| compound | symmetry | system | theory | remark | electron affinity (EA) [eV] |
|---|---|---|---|---|---|
| KSnF<sub>3</sub> (10-11) surface | R-3, No. 148 | 21.4 Å slab | mBEEF | - | 1.34 |
| CdSbO<sub>2</sub>Cl (110) surface | P2<sub>1</sub>/m, No. 11 | 9.9 Å slab | SG4 | - | 3.73 |
| Sr<sub>2</sub>MgBi<sub>2</sub> (110) surface | Cmc2<sub>1</sub>, No. 36 | 18.8 Å slab | HISS | - | 2.34 |
| ordered Sn<sub>0.8</sub>Ge<sub>0.2</sub>Te (100) surface | I4, No. 79 | 19.7 Å slab | PBEsol | - | 3.88 |
| La<sub>2</sub>Pt<sub>2</sub>SbP (11-20) surface | P3m1, No. 156 | 8.8 Å slab | SOGGA | - | 3.65 |
| CaZnSn (001) surface | Pnma, No. 62 | 4.0 Å slab | AM05 | - | 1.89 |
| LaGaSe<sub>2</sub> (110) surface | Pmc2<sub>1</sub>, No. 26 | 10.2 Å slab | MS0 | - | 3.37 |
| WSSe | Pnnm, No. 58 | 2D sheet, 2L | mTASK | - | 3.38 |
| HgZn2S2Se | R3m | (11-20) surface, 5.9 Å film | r2SCAN | - | 3.97 |
| Sr<sub>2</sub>CuGaO<sub>3</sub>S (100) surface | P4/nmm, No. 129 | 5.8 Å slab | HSE06 | - | 2.77 |
| AcZnAsO (100) surface | P4/nmm, No. 129 | 8.3 Å slab | r2SCAN | - | 2.37 |
| K2RbCl3 | Immm | (010)-oriented surface, 9.5 Å film | r2SCAN | - | 0.79 |
| CuCdAlTe<sub>3</sub> (010) surface | Cm, No. 8 | 8.7 Å slab | SOGGA | - | 3.59 |
| Pb<sub>8</sub>S<sub>4</sub>Te<sub>3</sub>Se | - | 2D sheet | PBEsol | doubtful | 3.18 |
| gamma-H4NBr | P4/nmm | sheet, 2 layers | r2SCAN | - | 2.39 |
| CdZn<sub>4</sub>Se<sub>2</sub>Te<sub>3</sub> (010) surface | Cm, No. 8 | 6.3 Å slab | r2SCAN | - | 3.50 |
| Cs<sub>2</sub>Pb<sub>2</sub>STe<sub>2</sub> (010) surface | C2/m, No. 12 | 7.9 Å slab | GAM | - | 2.32 |
| Tl2S2Te | Cmc21 | (110) surface, 17.8 Å film | PBEsol | - | 4.13 |
| NaTlO<sub>2</sub> (101) surface | I4<sub>1</sub>/amd, No. 141 | 4.3 Å slab | WC | - | 2.96 |
| Ga4AlAs4Sb | R3m | (11-20) surface, 8.1 Å film | optPBE-vdW | - | 4.12 |
| ordered Cd<sub>0.5</sub>Zn<sub>0.5</sub>O (110) surface | Cmc2<sub>1</sub>, No. 36 | 9.1 Å slab | WC | doubtful: the cells may differ in a second way, such as a distortion that only some of them made, so their differences needn't come from the stated change | 4.74 |
| BaCuBi (110) surface | I4<sub>1</sub>md, No. 109 | 6.6 Å slab | HSE06 | - | 2.78 |
| Ca<sub>2</sub>ZnO<sub>3</sub> (001) surface | Immm, No. 71 | 14.5 Å slab | PBEsol | - | 1.45 |
| MoReS4 | Pm | sheet, 1 layer | rev-vdW-DF2 | - | 4.31 |
| HfMo<sub>2</sub>O<sub>8</sub> | - | 2D sheet | r2SCAN | - | 5.35 |
| SnSeTe | Pnma | (010) surface, 8.0 Å film | HSE06 | doubtful: this k-mesh is coarse for a metal | 4.35 |
| AgBr | - | (110)-oriented film, about 14 Å thick, with sodium in place of the outermost silver | revTPSS | - | 3.01 |
| LiMgH3 | R-3 | (11-20) surface, 9.9 Å film | WC | - | 2.06 |
| AlSCl | P3m1, No. 156 | 2D sheet, 2L | r2SCAN+D3(BJ) | doubtful | 5.61 |
| PbCdSnS<sub>3</sub> (11-20) surface | P3m1, No. 156 | 4.0 Å slab | MS0 | - | 3.07 |
| Hf<sub>2</sub>SnSe<sub>6</sub> | C2/m, No. 12 | 2D sheet, 1L | r2SCAN | - | 5.34 |
| LiBa<sub>2</sub>CuP<sub>2</sub> (11-20) surface | P-6m2, No. 187 | 10.7 Å slab | WC | - | 1.91 |